Computed values

| crystal | space group | theory | result |
|---|---|---|---|
| CaMg(HAsO₄)₂·2H₂O | P-1, no. 2 | r²SCAN+rVV10 | effective electron mass at 9° to the [1−10] direction 0.48 m₀; effective electron mass at 4° to the [11−1] direction 0.50 m₀; effective electron mass at 15° to the [101] direction 0.53 m₀ |
| Li₄FeZrO₆ | C2, no. 5 | r²SCAN+U shifted to the HSE06 gap | refractive index (589 nm, 39° from c) 0.94; refractive index for 589 nm light polarised parallel to the b-axis 1.56; refractive index at 589 nm for light polarized at 21° to a 2.40 |